## SnSi4C5 (I-4m2), at 15 GPa
GGA-PBEsol results
lattice parameter a: 3.102 Å
c-axis lattice parameter: 22.05 Å
theoretical density: 4.558 g/cm3
avg. NN distance r_NN: 1.881 Å
d_min(Si–first shell): 1.849 Å
largest Si–ligand distance in the first coordination shell: 1.869 Å

## AlB2N3 (P3m1)
PBE+D3(BJ) results
lattice parameter a: 2.692 Å
c-axis lattice parameter: 19.53 Å
theoretical density: 2.456 g/cm3
avg. NN distance r_NN: 1.593 Å

## ordered Zr0.2Ti0.8N (I4/mmm)
DFT-LDA results
lattice parameter a: 3.022 Å
c-axis lattice parameter: 21.25 Å
theoretical density: 6.035 g/cm3
avg. NN distance r_NN: 2.068 Å

## MgSn2O5 (Cmcm), -1% uniaxial strain along [010]
GGA-PBEsol results
lattice parameter a: 3.963 Å
b-axis length: 10.25 Å
c-axis lattice parameter: 10.23 Å
theoretical density: 5.462 g/cm3
avg. NN distance r_NN: 2.015 Å
d_min(O–first shell): 1.969 Å

## Cd3MgO8Sn2 (Pm)
GGA-PBEsol results
lattice parameter a: 5.490 Å
b-axis length: 3.172 Å
c-axis lattice parameter: 9.858 Å
theoretical density: 7.033 g/cm3
avg. NN distance r_NN: 2.118 Å
∠(a, c) of the conventional cell: 90.08 degrees

## ordered WSe1.25S0.75 (Cm), (100) in-plane biaxial strain of -1.2%
PBE+D3(BJ) results
lattice parameter a: 25.86 Å
b-axis length: 3.193 Å
c-axis lattice parameter: 5.520 Å
theoretical density: 9.125 g/cm3
avg. NN distance r_NN: 2.451 Å
d_min(W–first shell): 2.394 Å

## BeCGeTe (I2_12_12_1), (010) in-plane biaxial strain of -1.5%
GGA-PBEsol results
lattice parameter a: 4.834 Å
b-axis length: 5.055 Å
c-axis lattice parameter: 10.72 Å
theoretical density: 5.611 g/cm3
avg. NN distance r_NN: 2.067 Å
d_min(Te–first shell): 2.513 Å

## CuSn5O6 (P4mm), -1.2% biaxial strain in the (001) plane
rev-vdW-DF2 results
lattice parameter a: 3.795 Å
c-axis lattice parameter: 14.08 Å
theoretical density: 6.164 g/cm3
avg. NN distance r_NN: 2.158 Å
d_min(O–first shell): 1.937 Å
largest O–ligand distance in the first coordination shell: 2.249 Å

## GeHf2O8Si (I-4)
GGA-PBEsol results
lattice parameter a: 4.779 Å
c-axis lattice parameter: 10.40 Å
theoretical density: 8.185 g/cm3
avg. NN distance r_NN: 1.786 Å

## As2Ga3InN2 (Pm), ε_[010] = -0.5%, uniaxial
GGA-PBE results
lattice parameter a: 6.174 Å
b-axis length: 3.689 Å
c-axis lattice parameter: 6.474 Å
theoretical density: 5.652 g/cm3
avg. NN distance r_NN: 2.124 Å
d_min(In–first shell): 2.287 Å

## CoGaSn2 (Cmce)
GGA-PBE results
lattice parameter a: 17.03 Å
b-axis length: 6.081 Å
c-axis lattice parameter: 6.127 Å

## Bi2S3, 2D sheet
GGA-PBEsol results
lattice parameter a: 3.987 Å
avg. NN distance r_NN: 2.765 Å
distance between the outermost atomic planes: 6.595 Å
d_min(S–first shell): 2.718 Å
largest S–ligand distance in the first coordination shell: 2.955 Å

## Sn2S3Te (P3m1), +2.4% biaxial strain in the (0001) plane
PBE+D3(BJ) results
lattice parameter a: 3.837 Å
c-axis lattice parameter: 23.71 Å
theoretical density: 5.068 g/cm3
avg. NN distance r_NN: 2.683 Å
d_min(Sn–first shell): 2.625 Å
largest Sn–ligand distance in the first coordination shell: 2.926 Å

## Al2CTe (R3m)
GGA-PBEsol results
lattice parameter a: 3.623 Å
c-axis lattice parameter: 19.99 Å
theoretical density: 4.242 g/cm3
avg. NN distance r_NN: 2.142 Å
d_min(Al–first shell): 1.934 Å
largest Al–ligand distance in the first coordination shell: 2.110 Å

## Ni2Pt (Immm), ε_[100] = -1%, uniaxial
GGA-PBEsol results
lattice parameter a: 2.605 Å
b-axis length: 3.582 Å
c-axis lattice parameter: 7.744 Å
theoretical density: 14.36 g/cm3
avg. NN distance r_NN: 2.540 Å
d_min(Pt–first shell): 2.552 Å

## Bi2MgPb (P4/mmm), (001) in-plane biaxial strain of +2.4%
GGA-PBEsol results
lattice parameter a: 4.120 Å
c-axis lattice parameter: 6.777 Å
theoretical density: 9.376 g/cm3
avg. NN distance r_NN: 3.247 Å
d_min(Pb–first shell): 3.389 Å
largest Pb–ligand distance in the first coordination shell: 3.433 Å